| Crystal | System | Functional | Remark | Result |
|---|---|---|---|---|
| free-standing HfO₂ slab (parent phase: tetragonal P42/nmc, orientation: (101), cation layers: 6) | indexed on a 3.6 × 3.6 × 5.2 Å cell, bare, doped with 2 N for O and 1 O vacancy per 45 Å² cell, dopants in the middle layers | PBEsol on r2SCAN+rVV10 geometries | not checked against measurements; the doped film is only metastable | solution energy (taking up NH3 and giving off H2O) 2.666 eV per N; magnitude of the change on doping in the vacuum-level step 0.31 eV |
| AlCl₂I on the Al-terminated (110) surface of Al₃Ta | - | detailed balance with unit sticking on optB88-vdW//rev-vdW-DF2 | the same calculation in rev-vdW-DF2 missed its lab check on binding energies | log10 of the desorption rate constant in s⁻¹ (200 °C) -7.6; log10 of the desorption rate constant in s⁻¹ (300 °C) -3.3; log10 of the desorption rate constant in s⁻¹ (400 °C) -0.3 |